RPBE//rev-vdW-DF2 gives CH2ICHO* dissociation to CH2ICH* + O* at the (0001) surface of ruthenium (remark: further bonds break past the saddle) a barrier height from the adsorbed reactant to the transition state of 1.20 eV and a transition-state energy relative to the gas-phase reactant of 0.60 eV. HSE06 + one-dimensional multiphonon theory gives Al_In in cubic In2O3 (In site, CN = 6 (O), d_avg = 2.19 Å, M = 1 μB (q = +1), 0 μB (q = 0), metastable at q = 0) (remark: other routes probably dominate; such values missed their lab check badly, and real capture can be far faster) a direct multiphonon electron capture cross-section at 300 K, charge state +1 of 2.5e-18 cm², a direct multiphonon electron capture cross-section at 150 K, charge state +1 of 3.7e-18 cm², a direct multiphonon electron capture cross-section at 450 K, charge state +1 of 1.9e-18 cm², a Cn (300 K, direct multiphonon capture, defect charge q = +1 before capture) of 6.2e-11 cm³/s and an apparent activation energy for thermally activated electron capture, from σn(T) near 300 K, capture at charge +1 of -0.01 eV. HSE06 + one-dimensional multiphonon theory predicts that Ge_i in c-Si (overall spin moment 0 μB when the defect charge is +2, 1 μB when it is +1) (remark: one charge is never the lowest (negative U); from an extrapolated curve; near or past the s-wave limit, so it only shows fast capture; such values missed their lab check badly, and real capture can be far faster) has a direct multiphonon electron capture cross-section at 300 K, charge state +2 of 4.6e-13 cm², a direct multiphonon electron capture cross-section at 150 K, charge state +2 of 2.2e-13 cm², a direct multiphonon electron capture cross-section at 450 K, charge state +2 of 5.5e-13 cm², a Cn (300 K, direct multiphonon capture, defect charge q = +2 before capture) of 9.6e-06 cm³/s and an apparent activation energy for thermally activated electron capture, from σn(T) near 300 K, capture at charge +2 of 0.02 eV. r2SCAN-D4//rev-vdW-DF2 gives solid W(C2HF2N)(CO)5 (C2HF2N has SMILES [C-]#[N+]C(F)F) (hypothetical molecular crystal, P-1, primitive cell containing 2 f.u., structure prototype: the Cr analog) (remark: the same calculation in rev-vdW-DF2 missed its lab check on differences between like compounds; melting and decomposition are ignored; this method overstates metal-organics' vapor pressures, on average over tenfold; a very soft mode may overstate the entropy and pressure) a base-10 logarithm of the vapor pressure in Pa at -50 °C of -2.2, a base-10 logarithm of the vapor pressure in Pa at 0 °C of 1.7, a base-10 logarithm of the vapor pressure in Pa at 25 °C of 3.2, a base-10 logarithm of the vapor pressure in Pa at 50 °C of 4.4 and a subl. temp. (VP = 1 mmHg) of 280 K. LAK on r2SCAN geometries predicts that an O atom (neighbours Ga at 1.88 Å (which has 4 O), In at 2.07 Å (5 O), Ga at 2.14 Å (5 O), In at 2.42 Å (4 O); 3.25 Å from the defect) at an O vacancy (charge +1; the missing O was bonded to 1 In, 1 Ga and 1 Zn; nearest metals Zn at 1.9 Å, In at 2.1 Å, Ga at 2.1 Å, Ga at 3.1 Å and Zn at 3.7 Å) in amorphous InGaZnO4 of low density (4.75 g/cm³) (remark: a learned potential made the glass; this form is never the stable one in HSE06) has an atomic s spin population ρs in the PAW sphere of 0.004 electrons and a l = 1 projected spin population in the atom's PAW augmentation sphere of 0.040 electrons. HSEsol gives the (Vac_Mg–B_Mg) defect complex in MgO in Fm-3m, No. 225 (most stable configuration of each charge state) (remark: not checked against measurements) a (+/0) defect level above the top of the valence band of 0.71 eV, a rate of change with pressure of ET − EV for the (+1/0) level of -25 meV/GPa and a ∂(E_CBM − ε(+1/0))/∂P of 89 meV/GPa. transition-state theory on HSE06-D3(BJ)//r2SCAN+rVV10 gives the reaction NH3(g) + C2H5* → NH2* + C2H6(g) (exchange with a surface group; the molecule's H atom bonds to the surface group's C atom, and the rest of the molecule stays on the surface) at a surface Ga atom on otherwise clean GaN(11-20) surface (neighbouring N capped by H, 1.14 nm² simulation cell) (remark: not checked against measurements) a log10(rate/s⁻¹) per free site from the gas at 1 Torr, 700 °C of -0.1, a log10(rate/s⁻¹) per free site from the gas at 1 Torr, 900 °C of 0.4, a log10(rate/s⁻¹) per free site from the gas at 1 Torr, 1100 °C of 0.7, a log10 of the rate constant in s⁻¹ from the adsorbed state at 700 °C of 3.5, a log10 of the rate constant in s⁻¹ from the adsorbed state at 900 °C of 5.1 and a log10 of the rate constant in s⁻¹ from the adsorbed state at 1100 °C of 6.2. rev-vdW-DF2 gives CH3N(C)CH2CNC* on Co(0001) a sum of net atomic Bader charges over the adsorbate of -1.05 e, an adsorbate-induced work function change, one adsorbate per 0.85 nm² of -1.06 eV and a highest harmonic vibrational frequency of the adsorbate of 3032 cm^-1. HSE06 hybrid DFT predicts that the (P_Si–F_O) defect complex in alpha-quartz SiO2 in P3221, No. 154 (most stable configuration of each charge state) (remark: not checked against measurements) has a lowest eigenvalue of the elastic dipole tensor in charge state -2, with the Fermi level at the VBM (positive for lattice expansion) of -5.3 eV, a middle of the three eigenvalues of the elastic dipole P, charge state q = -2, Fermi level pinned at the VBM, P > 0 for expansion of -1.1 eV and a maximum eigenvalue of the elastic dipole tensor Pij for q = -2 and EF = E_VBM (positive = expansive) of 7.6 eV. scalar-relativistic r2SCAN gives a pair of neutral O and Kr atoms in vacuum (putative electronic ground state) a HOMO level at 1 Å separation of -5.30 eV, a HOMO level at 1.1 Å separation of -5.58 eV, a HOMO level at 1.2 Å separation of -5.82 eV, a HOMO level at 1.3 Å separation of -6.02 eV, a HOMO level at 1.4 Å separation of -6.15 eV and a HOMO level at 1.5 Å separation of -6.24 eV. r2SCAN meta-GGA predicts that a Ga atom (bonded to 4 O at 1.77 to 1.93 Å) in amorphous Ga-Zn oxide (Ga:Zn = 1:5) (defect-free, quenched sample 2) (remark: such values missed their lab check; a learned potential made the glass; the sign means little, as η is near 1) has a C_Q (e²qQ/h) of ⁷¹Ga of 28.3 MHz and a quadrupolar asymmetry parameter ηQ of 0.92. HISS + transition-state theory with a kT/h prefactor predicts that host-network oxygen near the interface of a-InGaZnO4 covered by a-SiO2 (4.2 Å into the amorphous InGaZnO4 from interface 1, total charge +1, reaction: O-H → H on another O, sought towards the channel's middle) (remark: one path at one site in one model; the reactants have a lower arrangement; not checked against measurements) has a log10(kf/s⁻¹) with zero-point energy correction at 125 °C of 9.4 and a log10(kf/s⁻¹) with zero-point energy correction at 400 °C of 11.1. optB88-vdW//rev-vdW-DF2 gives the CH(ads) layer on MoSi2(110) (tetragonal phase, Mo/Si-term.) (supercell area of 1.25 nm²) (remark: not checked against measurements) a ΔEf per adsorbate at 0.8 nm^-2 vs. CH4(g) and H2(g), mean of 0.30 eV, a ΔEf per adsorbate at 2.4 nm^-2 vs. CH4(g) and H2(g), mean of 0.45 eV, a ΔEf per adsorbate at 5.6 nm^-2 vs. CH4(g) and H2(g), mean of 0.85 eV, a ΔEf per adsorbate at 6.4 nm^-2 vs. CH4(g) and H2(g), mean of 1.03 eV and a ΔEf per adsorbate at 8.0 nm^-2 vs. CH4(g) and H2(g), mean of 1.36 eV. r2SCAN meta-GGA predicts that an O atom (bonded to 3 Ga; 3.95 Å from the defect) at an O vacancy (charge +2; the missing O was bonded to 2 Ga and 2 Zn; nearest metals Ga at 2.2 Å, Ga at 2.4 Å, Zn at 2.5 Å, Zn at 2.7 Å and Ga at 3.0 Å) in amorphous Ga-Zn mixed oxide with a molar Ga-to-Zn ratio of 5:1 (remark: such values missed their lab check; a learned potential made the glass; includes a lasting rearrangement of the glass) has a ¹⁷O C_Q of 4.97 MHz and a quadrupolar asymmetry parameter ηQ of 0.22. ωB97M-V//ωB97X-D3(BJ) gives the dissociation of HCN into CH and N in the gas phase (parent molecule: hydrogen cyanide) (remark: not checked against measurements) a BDE at 0 K of 9.65 eV. HSE06-D3(BJ)//r2SCAN+rVV10 predicts that the reaction SiH2(g) → SiH2* (addition to dangling bonds; one Si atom bonds to the bare site) at a bare C atom on otherwise H-covered 4H-SiC(000-1) (a neighbouring C bears H, 0.98 nm² cell) (remark: not checked against measurements; a structure isn't fully relaxed) has a reaction energy relative to the separated reactants of -3.61 eV. r2SCAN ΔSCF on r2SCAN+rVV10 geometries gives a surface Al atom (bonded to 6 Ni and 4 Al, and to N of the adsorbate; level with the adsorbate-free surface's top heavy atom; one of 2 alike) beside adsorbed atomic N on bare NiAl(110) (coverage 1.08 per nm²) (remark: its lab check passed, but had no case like this; its calibration, in a metal, may not carry over; a bond of the surface opens) an Al 2p3/2 core-level binding energy relative to EF (calibrated against one experimental peak) of 72.91 eV. ωB97M(2)//PBE0-D3(BJ) predicts that the gas-phase reaction TeH(OEt) → TeH2 + MeCHO (remark: not checked against measurements) has a heat of reaction at 298 K (ΔH, negative if exothermic) of 2.0 kJ mol⁻¹. HISS + transition-state theory with r2SCAN prefactors predicts that an O vacancy in amorphous In-Zn oxide (In:Zn = 1:5) (150-atom sample no. 1) (remark: a learned potential made the glass; not checked against measurements; the highest saddle's energy is only estimated; corrected for the glass's own relaxation) has a common logarithm of the defect's diffusion coefficient in cm² s⁻¹, charge state +2, 100 °C of -19.5, a common logarithm of the defect's diffusion coefficient in cm² s⁻¹, charge state +2, 200 °C of -15.7, a common logarithm of the defect's diffusion coefficient in cm² s⁻¹, charge state +2, 300 °C of -13.1 and a common logarithm of the defect's diffusion coefficient in cm² s⁻¹, charge state +2, 400 °C of -11.2. r2SCAN meta-GGA predicts that a peroxide defect (q = +2) formed by hole self-trapping in amorphous In-Zn oxide with In:Zn = 2:1 (in the few-Å vicinity of a VBM O atom, initially threefold coordinated (In 2.02 Å, In 2.03 Å, Zn 2.34 Å), electron chemical potential at the CBM, w.r.t. the pristine film) (remark: a learned potential made the glass; not checked against measurements, and a related check on crystals missed; one site in one model; includes a lasting rearrangement of the glass; the holes would rather be in the valence band) has a charged-state formation energy (q = +2) of 1.91 eV. r2SCAN+rVV10 gives a parallel-plate capacitor of wurtzite-type GaN(0001) with both Au(111) plates grounded (8 cation monolayers numbered in the direction of the polarization, single-domain state, abrupt contacts to face-centred cubic Au strained onto the film) (remark: not checked against measurements) a cation–anion polar displacement along the film normal in cation plane 1 of 0.59 angstrom, a cation–anion polar displacement along the film normal in cation plane 2 of 0.62 angstrom, a cation–anion polar displacement along the film normal in cation plane 3 of 0.62 angstrom, a cation–anion polar displacement along the film normal in cation plane 4 of 0.62 angstrom, a cation–anion polar displacement along the film normal in cation plane 5 of 0.62 angstrom and a cation–anion polar displacement along the film normal in cation plane 6 of 0.62 angstrom. TASK on r2SCAN geometries gives InP (F-43m) with Se on 6.25% of the P sites (1.2×10²¹ cm⁻³) (periodic array of neutral dopants, at the undoped r2SCAN+rVV10 lattice, no spin-orbit coupling) (remark: not checked against measurements) an EF − EC (rigid-band approximation, undoped host at the same electron concentration) of 0.859 eV and a rigid-band density of states at the Fermi level of the undoped host at the same electron concentration of 6e+21 per eV per cm³. PBE0-D3(BJ) predicts that the gas-phase reaction ZrCl4 + H2S → ZrCl3(SH) + HCl has a magnitude of the imaginary vibrational frequency at the first-order saddle point of 169 cm^-1, a breaking S-H bond length in the transition state of 1.831 angstrom, a breaking Zr-Cl bond length in the transition state of 2.783 angstrom, a transition-state Cl-H bond length (bond being formed) of 1.422 angstrom and a transition-state Zr-S bond length (bond being formed) of 2.563 angstrom. r2SCAN-D4//ωB97X-D3(BJ) gives dissociative electron attachment to gas-phase InCl2(PH3) yielding Cl⁻ and InCl(PH3) (remark: not checked against measurements) a 0 K thermochemical limit for the reaction of -1.25 eV. PBEsol on r2SCAN+rVV10 geometries gives a substrate-free Hf0.5Zr0.5O2 film with a thickness of 5 cation layers, cut parallel to the (111) plane of the polar Pca21 crystal (polar axis along c, alternating Hf and Zr planes, 1 HF adsorbed per 45 Å² surface cell on each side) (remark: not checked against measurements) a bulk energy of the parent phase with respect to monoclinic P21/c bulk of 55.2 meV per cation. transition-state theory with Eckart tunneling on r2SCAN-D4//ωB97X-D3(BJ) gives the gas-phase insertion SiH(N(CH3)2)3 + SiH2 → CH3N(CH3)Si(N(CH3)2)(SiH3)N(CH3)CH3 (remark: the same calculation in ωB97M-V missed its lab check on rates; in ωB97M-V at 300 °C it's limited by collisions, so only an upper bound; overstated, as the saddle lies below the reactants; may be far slower at low pressure) a decadic logarithm of the reaction rate constant in cm³ per molecule per second at 100 °C in the high-pressure limit of -9.4, a decadic logarithm of the reaction rate constant in cm³ per molecule per second at 200 °C in the high-pressure limit of -9.3, a decadic logarithm of the reaction rate constant in cm³ per molecule per second at 300 °C in the high-pressure limit of -9.3 and a decadic logarithm of the reaction rate constant in cm³ per molecule per second at 400 °C in the high-pressure limit of -9.2. DFT (PBEsol) gives RP-structured Sr3Zr2O7 ((001) film at -2% biaxial strain, space group Cmc21) (remark: not checked against measurements) an energy cost of straining the stress-free cell of 87.6 meV per formula unit and an in-plane stress (σxx + σyy)/2 (tensile positive) of -3.9 GPa. r2SCAN+rVV10 predicts that the reaction N-SiH2I* + H → N-SiH2* + HI (ligand's removal by a hydrogen atom; following N-H* + SiH2I2 → N-SiH2I* + HI; the grafted Si is bonded to one NH of the surface) on (0001) surface of β-Si3N4 covered with NH2 (6.0 nm⁻²) and NH (6.0 nm⁻²) (cell area 1.50 nm²) (remark: the saddle may be that of another motion) has a ZPE correction to the activation energy relative to the adsorbed state of 0.05 eV and a ΔZPE (separated reactants → transition state) of 0.09 eV. DFT-LDA gives HfO2 (polar orthorhombic, No. 29) doped with Y and Nb on 12.5% and 12.5% of the cation sites respectively (zero external stress, single Hf24Y4Nb4O64 SQS cell, lowest-lying free (unconstrained) switching path found, 32-f.u. cell) (remark: not checked against measurements) a polarization reversal barrier of 36.1 meV per formula unit. DFT (PBEsol) predicts that Sn_3 cluster on the bare TiN(111) surface with Ti as the outermost layer (energetically preferred flat adsorption geometry) (remark: the slab's magnetism may be an artefact) has a r_min(Sn-Sn) within the cluster of 3.10 angstrom, a shortest interatomic distance to Ti in the surface of 2.83 angstrom, a total Bader charge of the cluster of -1.64 e, a cluster-projected net spin moment, Hirshfeld scheme of 0.0 μ_B and an adhesion energy relative to the free cluster frozen in its supported geometry (positive = bound) of 8.76 eV. HISS gives V_O near the interface of m-HfO2 (001) over amorphous SiO2 (z = 0.2 Å into m-HfO2, with z = 0 at interface 1) (remark: one site in one model; the same calculation in HSE06 missed its lab check) a (0/-1) charge transition level above the VBM of monoclinic HfO2 of 6.02 eV and a (-1/-2) charge transition level above the VBM of monoclinic HfO2 of 6.29 eV. harmonic transition-state theory on r2SCAN+rVV10//rev-vdW-DF2 gives the surface reaction CH2NC(a) → CH2(a) + CN(a) on Si-terminated MnP-structured RhSi(011) (axes b < a < c) (remark: the same calculation in rev-vdW-DF2 missed its lab check on barriers) a log10 kf(200 °C) in s⁻¹ of 1.0, a log10 kf(300 °C) in s⁻¹ of 3.3, a log10 kf(400 °C) in s⁻¹ of 5.0 and a log10(k_rev/s⁻¹) at 300 °C, per site at unit coverages of 2.1.